Formula & Symmetry & Case & Method & Remark & Result & measured \\
\hline
Ti$_2$WC$_2$ (titanium tungsten carbide) & R3m & $\mathrm{Nb_{Ti}}$ defect (3-fold site), on 1 of 14 sublattice sites & r2SCAN+SOC & doubtful: it includes the strain energy of another functional's geometry & substitution energy 0.39 eV & - \\
Al$_2$Ga$_3$P$_4$Sb & Imm2 & - & DFT (PBEsol) & - & softest optical mode frequency at q = 0 (negative if unstable) 52.24 cm⁻¹ & - \\
In2S3 & R-3c & - & DFT-LDA & - & calculated largest spacing between adjacent energy levels near the Fermi level 0.238 eV; calculated highest occupied to lowest unoccupied eigenvalue gap 0.238 eV & In2S3 (β, I41/amd): band gap 2.1 eV (indirect) \\
MnAuAg intermetallic & I4mm & - & r2SCAN meta-GGA & - & net spin moment 1.40 μ_B/atom & - \\
HfRhCoGa & F-43m & - & DFT (PBEsol) & - & softest optical mode frequency at q = 0 (negative if unstable) 177.6 cm⁻¹ & - \\
Hf3CrAl3Ge2 & P31m & neutral Hf vacancy, 27-atom cell, from the pure elements & HSE06 hybrid DFT & doubtful: it includes the strain energy of another functional's geometry & defect formation energy 0.69 eV & - \\
Bi$_2$AsTe (10$\bar{1}$0) surface & R$\bar{3}$m & 3.9 Å thick layer & DFT (PBEsol) & doubtful & DOS within ~0.2 eV of E$_F$ 0.480 states/eV per atom & - \\
TiPd$_4$Al$_3$ intermetallic & R$\bar{3}$m & (11$\bar{2}$0) surface plane, 4.3 Å thick layer & DFT (PBEsol) & - & WF 4.71 eV & - \\
CuIn & I4/m & neutral In interstitial, 24-atom cell & r2SCAN meta-GGA & - & DOS within ~0.4 eV of E$_F$ 0.344 states/eV per atom & - \\
Ni$_2$CuAl$_5$ intermetallic & R3m & (11$\bar{2}$0) surface plane, 6.9 Å thick layer & HSE03 & - & calculated energy gap 0.00 eV & - \\
BiO2 & Pnna & Ge substituting for Bi (site 1 of 2), 1 in 16 & SCAN+rVV10 & doubtful: it includes the strain energy of another functional's geometry & substitution energy 0.45 eV & - \\
Li$_5$Sc$_3$ intermetallic & Cmmm & - & DFT (PBEsol) & - & mean atomic volume 20.7 Å^3/atom & - \\
Al3PAsSb & C2221 & (110) surface, 11.0 Å film & TASK & - & E$_{vac}$ − E$_{VBM}$ 4.24 eV & - \\
Zr3SiO8 & I-42m & neutral Zr vacancy (8-fold site), 24-atom cell & DFT (PBEsol) & - & total magnetic moment per cell 4 μB; maximum atom-resolved spin moment 0.401 μB & - \\
Fe2Ir9Rh & P4/mmm & neutral Rh vacancy, 48-atom cell & MS0 & - & DOS within ~0.4 eV of E$_F$ 1.006 states/eV per atom; near-E$_F$ spin polarization 17.37 %; maximum atom-resolved spin moment 3.064 μB & - \\
ZrWCoSi$_2$ (zirconium tungsten cobalt silicide) & I$\bar{4}$m2 & (100) surface plane, 5.6 Å thick layer & BLYP & - & DOS within ~0.2 eV of E$_F$ 0.898 states/eV per atom; near-E$_F$ spin polarization 1.23 %; maximum atom-resolved spin moment 0.356 μB & - \\
InZnNO & Pca2$_1$ & - & r2SCAN meta-GGA & - & heat of formation -0.86 eV per atom & - \\
Ta$_5$NbW$_6$ intermetallic & Immm & - & OFR2 & - & DOS within ~0.4 eV of E$_F$ 0.781 states/eV per atom & - \\
WFePt2 & P4/mmm & - & WC & - & net spin moment 0.82 μ_B/atom & - \\
NaBC (11$\bar{2}$0) surface & P6$_3$/mmc & 5.6 Å thick layer & HISS & - & E$_{vac}$ − E$_{CBM}$ 1.36 eV & - \\
MgZn2CrN4 & Pmn21 & Ga substituting for Zn, 1 in 8 & LC-ωPBE & doubtful & calculated largest spacing between adjacent energy levels near the Fermi level 6.396 eV & - \\
In$_3$NAsSb & Cm & - & r2SCAN meta-GGA & - & bulk elastic modulus 59 GPa & - \\
Al$_3$NiPt$_2$TiHf$_2$ & Amm2 & - & DFT (PBEsol) & - & mean atomic volume 16.0 Å^3/atom & - \\
TiRhAs & F-43m & (110) surface, 6.2 Å film & r2SCAN meta-GGA & - & average nearest-neighbor distance 2.469 Å; slab thickness d between the centres of the outermost atoms 4.351 Å; minimum nearest-neighbour distance 2.429 Å & - \\
Hf3PTe3 & P21/m & (010) surface, 5.7 Å film & HSE06 hybrid DFT & - & calculated energy gap 0.00 eV & - \\
iridium (Ir) & R$\bar{3}$m & (11$\bar{2}$0) surface plane, 10.8 Å thick layer & HISS & doubtful: it includes the strain energy of another functional's geometry & surface formation energy 3.17 J m-2 & - \\
RhNiP (rhodium nickel phosphide) & P4/nmm & (100) surface plane, 8.7 Å thick layer & r2SCAN+rVV10 & - & WF 5.08 eV & - \\
Ti$_2$NbCo intermetallic & P4/mmm & - & PET-OMat-S (machine-learned potential) & - & bulk elastic modulus 147 GPa & - \\
Lu5Tl3 & P63/mcm & - & DFT (PBEsol) & - & DOS within ~0.4 eV of E$_F$ 0.971 states/eV per atom & - \\
TiPdAu intermetallic & I4mm & - & OFR2 & - & DOS within ~0.2 eV of E$_F$ 0.487 states/eV per atom; Fermi-surface average of v$_F$ 3.844 10⁵ m/s & - \\
Pd5AgSi & P4/mmm & Cd substituting for Ag, 1 in 4 & r2SCAN meta-GGA & - & lattice constant a 3.959 Å; length of lattice vector c 6.901 Å; average distance from the dopant site to its 12 nearest neighbors 2.841 Å; atomic volume change ΔΩ/Ω$_0$ 0.394 % & - \\
rhombohedral AlBiO$_3$ & - & - & DD-RSH-CAM & - & calculated largest spacing between adjacent energy levels near the Fermi level 4.533 eV; calculated highest occupied to lowest unoccupied eigenvalue gap 4.533 eV & - \\